Calculated properties

Ni9Cu2Ag (C2/m) by HSEsol → net magnetization 0.64 Bohr magnetons per atom
NbPt2Ni (C2/m) by PBEsol → net magnetization 0.04 Bohr magnetons per atom
Heusler-type Mn3Si, uniaxial [001] strain of -1.2% by vdW-DF-cx → net magnetization 0.32 Bohr magnetons per atom
Sr2CoZnO2Se2 (P3m1), uniaxial [11-20] strain of -1.5% by LC-ωPBE (remark: not the ground state) → net magnetization 0.38 Bohr magnetons per atom
NiWO4 (P-1) by AM05 (remark: not the ground state) → net magnetization 0.33 Bohr magnetons per atom
D03 Fe3Si by LDA+SOC → net magnetization 1.20 Bohr magnetons per atom; vs experimental value: saturation moment per atom 1.15 μB (D0_3, polycrystal, 300 K, MPMS magnetometry)
ordered Zr0.5Ti0.5VO4 (P1) by LDA → net magnetization 0.17 Bohr magnetons per atom
FeIr4 (R-3m) by PBEsol+SOC → net magnetization 0.50 Bohr magnetons per atom